Crystal  Symmetry  Case  Theory  Result
YPaS4  C2/m, monoclinic  T/K = 300  r2SCAN+rVV10  median vg (heat carriers, lowest-κ direction) 1.4 km s⁻¹; τ_median of heat carriers along the axis of smallest κ 37 ps
hübnerite (MnWO4)  -  T/K = 600  r2SCAN+U  median vg (heat carriers, lowest-κ direction) 1.8 km s⁻¹; τ_median of heat carriers along the axis of smallest κ 3.9 ps
ScV2O6  Cm, monoclinic  T/K = 300  r2SCAN+U  median phonon group velocity (heat-carrying modes, κ_max direction) 2.6 km s⁻¹; median lifetime of the phonons responsible for heat conduction along the easiest heat-flow direction 1.2 ps
NiSO4  P21/m, monoclinic  T/K = 600  r2SCAN+U+rVV10  median phonon group velocity (heat-carrying modes, κ_max direction) 2.7 km s⁻¹; median lifetime of the phonons responsible for heat conduction along the easiest heat-flow direction 2.6 ps